Computed values

Calculations on Cs3TaNb2O6F6 in Pc with r²SCAN yield a net moment of 0.00 μB/atom.
Calculations on GaAsHBr in P3m1 with r2SCAN+rVV10 yield a volume of 22.5 Å³/atom.
Calculations on Zn3WN4 in P-43m with r²SCAN yield a net moment of 0.00 μB/atom.
Calculations on Sc6Au5 in Immm with r²SCAN yield a volume of 20.6 Å³/atom.